Within r2SCAN meta-GGA, tetragonal Ba-Mg-Au compound BaMg4Au2 in P42/mnm is found to have a G-modulus of 22.6 GPa, a modulus of elasticity of 58.9 GPa, a Poisson's ratio (μ) of 0.30, a crystal density of 6.23 g cm⁻³, a K of 50.0 GPa and a universal elastic anisotropy (A_U) of 0.68.
NaBiW2O8 in I-4 was studied in r2SCAN meta-GGA, where its G-modulus equals 31.9 GPa, its modulus of elasticity equals 84.5 GPa, its Poisson's ratio (μ) equals 0.32, its crystal density equals 7.61 g cm⁻³, its K equals 79.0 GPa and its universal elastic anisotropy (A_U) equals 0.77.
Within r2SCAN meta-GGA, tetragonal sodium europium titanium oxide Na2Eu2Ti3O10 in I4/mmm is found to have a G-modulus of 66.4 GPa, a modulus of elasticity of 170 GPa, a Poisson's ratio (μ) of 0.28, a crystal density of 5.26 g cm⁻³, a K of 128 GPa and a universal elastic anisotropy (A_U) of 0.62.
triclinic C5H9N3S in P-1 was studied in r2SCAN+rVV10, where its G-modulus equals 5.1 GPa, its modulus of elasticity equals 13.7 GPa, its Poisson's ratio (μ) equals 0.33, its crystal density equals 1.35 g cm⁻³, its K equals 11.5 GPa and its universal elastic anisotropy (A_U) equals 11.
Within r2SCAN meta-GGA, orthorhombic Ca-La-Pd compound Ca3La3Pd4 in Amm2 is found to have a G-modulus of 16.5 GPa, a modulus of elasticity of 44.8 GPa, a Poisson's ratio (μ) of 0.36, a crystal density of 5.96 g cm⁻³, a K of 51.5 GPa and a universal elastic anisotropy (A_U) of 0.33.
Within r2SCAN meta-GGA, tetragonal yttrium magnesium nickel germanide Y2MgNi4Ge3 in P-4m2 is found to have a G-modulus of 46.5 GPa, a modulus of elasticity of 124 GPa, a Poisson's ratio (μ) of 0.33, a crystal density of 6.73 g cm⁻³, a K of 120 GPa and a universal elastic anisotropy (A_U) of 0.32.
Within r2SCAN meta-GGA, monoclinic hafnium zirconium phosphide Hf3Zr2P2 in C2/m is found to have a G-modulus of 46.7 GPa, a modulus of elasticity of 125 GPa, a Poisson's ratio (μ) of 0.33, a crystal density of 9.64 g cm⁻³, a K of 114 GPa and a universal elastic anisotropy (A_U) of 4.6.
monoclinic C4H9B5La2O15 in Cc was studied in r2SCAN+rVV10, where its G-modulus equals 28.4 GPa, its modulus of elasticity equals 71.9 GPa, its Poisson's ratio (μ) equals 0.26, its crystal density equals 3.04 g cm⁻³, its K equals 48.5 GPa and its universal elastic anisotropy (A_U) equals 1.2.
Within r2SCAN meta-GGA, tetragonal Ca-Ta-Rh compound CaTaRh2 in P4/mmm is found to have a G-modulus of 50.7 GPa, a modulus of elasticity of 134 GPa, a Poisson's ratio (μ) of 0.32, a crystal density of 9.68 g cm⁻³, a K of 121 GPa and a universal elastic anisotropy (A_U) of 0.28.
orthorhombic Y-Sc-In compound YScIn2 in Pmmm was studied in r2SCAN meta-GGA, where its G-modulus equals 32.6 GPa, its modulus of elasticity equals 84.0 GPa, its Poisson's ratio (μ) equals 0.29, its crystal density equals 6.20 g cm⁻³, its K equals 65.8 GPa and its universal elastic anisotropy (A_U) equals 1.8.
cubic Zr-Co-Rh-Ga compound ZrCoRhGa in F-43m was studied in r2SCAN meta-GGA, where its G-modulus equals 69.1 GPa, its modulus of elasticity equals 183 GPa, its Poisson's ratio (μ) equals 0.33, its crystal density equals 9.01 g cm⁻³, its K equals 175 GPa and its universal elastic anisotropy (A_U) equals 0.28.
Within r2SCAN meta-GGA, Mn2Co3Ge in P-3m1 is found to have a G-modulus of 115 GPa, a modulus of elasticity of 292 GPa, a Poisson's ratio (μ) of 0.27, a crystal density of 8.66 g cm⁻³, a K of 208 GPa and a universal elastic anisotropy (A_U) of 0.65.